First-principles data

formula  space group  functional  result
AuCa3Ge2Sn3  P-62m  r2SCAN  magnitude of the Au quadrupole coupling constant 79.7 MHz; position of the highest-frequency peak in the gold NQR spectrum 39.8 MHz
AgBaGeIr  P4/nmm  r2SCAN  magnitude of the Ir quadrupole coupling constant 342 MHz; position of the highest-frequency peak in the iridium NQR spectrum 171 MHz
BiCa2GaSb  Pmmn  r2SCAN+rVV10  magnitude of the Bi quadrupole coupling constant 527 MHz; position of the highest-frequency peak in the bismuth NQR spectrum 87.7 MHz; EFG tensor eigenvalue Vzz for Sb 28.3 ×10²¹ V/m²; Sb quadrupolar asymmetry parameter ηQ 0.18; magnitude of the Sb quadrupole coupling constant 371 MHz; position of the highest-frequency peak in the antimony NQR spectrum 111 MHz
Cs2F4Hg  I4/mmm  r2SCAN  magnitude of the Hg quadrupole coupling constant 113 MHz; position of the highest-frequency peak in the mercury NQR spectrum 56.4 MHz